DFT-LDA run on LiRhS2 (P-3m1) (remark: doubtful) finished: one-third of the trace of the high-frequency dielectric tensor = 15.42, mean long-wavelength refractive index = 3.927
GGA-PBEsol run on tetragonal cesium barium strontium chloride (Cs₂BaSrCl₆) (P4/m, no. 83) finished: one-third of the trace of the high-frequency dielectric tensor = 2.659, mean long-wavelength refractive index = 1.631, birefringence (n_e − n_o) = 0.023
DFT-LDA run on tetragonal LiKSO₄ (I4̄, no. 82) finished: one-third of the trace of the high-frequency dielectric tensor = 2.122, mean long-wavelength refractive index = 1.457, birefringence (n_e − n_o) = -0.005; vs experiment: LiKSO4 (II, P63): size of the birefringence = 0.0006 (at 546.1 nm); LiKSO4 (P63): refractive index = 1.4762 (single crystal, at 486 nm, along c)
DFT-LDA run on rhombohedral cadmium indium lead chloride (CdIn₂PbCl₆) (R3, no. 146) finished: one-third of the trace of the high-frequency dielectric tensor = 4.361, mean long-wavelength refractive index = 2.088, birefringence (n_e − n_o) = -0.044
r²SCAN+D3(BJ) run on orthorhombic francium copper bromide (Fr₄CuBr₃) (Cmmm, no. 65) finished: one-third of the trace of the high-frequency dielectric tensor = 3.018, mean long-wavelength refractive index = 1.737
GGA-PBEsol run on monoclinic indium aluminum bismuth antimonide (InAl₄BiSb₄) (Cm, no. 8) (remark: doubtful) finished: one-third of the trace of the high-frequency dielectric tensor = 14.00, mean long-wavelength refractive index = 3.742
r2SCAN meta-GGA run on monoclinic Li₂Hg₂TeSe (C2/m, no. 12) (remark: doubtful) finished: one-third of the trace of the high-frequency dielectric tensor = 7.792, mean long-wavelength refractive index = 2.792
GGA-PBEsol run on K2TaBiO6 (Fm-3m) (remark: doubtful) finished: one-third of the trace of the high-frequency dielectric tensor = 5.836, mean long-wavelength refractive index = 2.416
LDA+U run on tetragonal ordered Mg₀.₅Cd₀.₅S (I4̄2d, no. 122) finished: one-third of the trace of the high-frequency dielectric tensor = 5.123, mean long-wavelength refractive index = 2.263, birefringence (n_e − n_o) = 0.004
GGA-PBEsol run on tetragonal LaMgAsO (P4/nmm, no. 129) (remark: doubtful) finished: one-third of the trace of the high-frequency dielectric tensor = 8.498, mean long-wavelength refractive index = 2.915
SOGGA run on trigonal KNaAsH (P3m1, no. 156) (remark: doubtful) finished: one-third of the trace of the high-frequency dielectric tensor = 5.740, mean long-wavelength refractive index = 2.396
r²SCAN+D3(BJ) run on monoclinic strontium aluminum arsenide (Sr₃Al₂As₄) (C2/c, no. 15), +0.75% biaxial strain in the (100) plane finished: one-third of the trace of the high-frequency dielectric tensor = 7.975, mean long-wavelength refractive index = 2.824
r2SCAN meta-GGA run on monoclinic Zn₅S₂SeTe₂ (Cm, no. 8) finished: one-third of the trace of the high-frequency dielectric tensor = 6.711, mean long-wavelength refractive index = 2.591
GGA-PBEsol run on cubic In₂Ge₂O₇ (Fd3̄m, no. 227) finished: one-third of the trace of the high-frequency dielectric tensor = 4.845, mean long-wavelength refractive index = 2.201, birefringence (n_e − n_o) = 0.000
GGA-PBEsol run on SnPbAuI7 (P1) (remark: doubtful) finished: one-third of the trace of the high-frequency dielectric tensor = 9.581, mean long-wavelength refractive index = 3.095
GGA-PBEsol run on Li3TaSSe3 (R3m) finished: one-third of the trace of the high-frequency dielectric tensor = 3.371, mean long-wavelength refractive index = 1.836, birefringence (n_e − n_o) = -0.031
r2SCAN meta-GGA run on trigonal zinc cadmium sulfide (ZnCd₂S₃) (P3̄m1, no. 164) (remark: doubtful) finished: one-third of the trace of the high-frequency dielectric tensor = 8.081, mean long-wavelength refractive index = 2.843
r2SCAN meta-GGA run on Sc3Al3N2O6 (C2/m) finished: one-third of the trace of the high-frequency dielectric tensor = 4.319, mean long-wavelength refractive index = 2.078
AK13 run on trigonal barium indium arsenide (BaInAs) (P3m1, no. 156) (remark: doubtful) finished: one-third of the trace of the high-frequency dielectric tensor = 11.55, mean long-wavelength refractive index = 3.399
GGA-PBEsol run on monoclinic barium silver bromide (BaAgBr₃) (C2/m, no. 12) finished: one-third of the trace of the high-frequency dielectric tensor = 3.935, mean long-wavelength refractive index = 1.984
N12 run on tetragonal scheelite LuNbO₄ finished: one-third of the trace of the high-frequency dielectric tensor = 4.716, mean long-wavelength refractive index = 2.172, birefringence (n_e − n_o) = -0.078
GGA-PBEsol run on CdZn3SeTeS2 (Pmm2) (remark: doubtful) finished: one-third of the trace of the high-frequency dielectric tensor = 7.392, mean long-wavelength refractive index = 2.719
r2SCAN meta-GGA run on monoclinic BaSrScNbO₆ (Cm, no. 8), +0.5% biaxial strain in the (001) plane finished: one-third of the trace of the high-frequency dielectric tensor = 4.632, mean long-wavelength refractive index = 2.152
GGA-PBEsol run on orthorhombic strontium calcium zirconium oxide (SrCaZr₂O₆) (Imm2, no. 44) finished: one-third of the trace of the high-frequency dielectric tensor = 4.664, mean long-wavelength refractive index = 2.160